initially bare anatase TiO2(101), after replacing 7.8 O per nm² by S (1.16 nm^2 surface supercell) was studied in HSE06//r2SCAN+rVV10, where its highest occupied level of the slab's upper half (relative to vacuum) equals -6.93 eV and its lowest unoccupied level of the slab's upper half (relative to vacuum) equals -5.41 eV.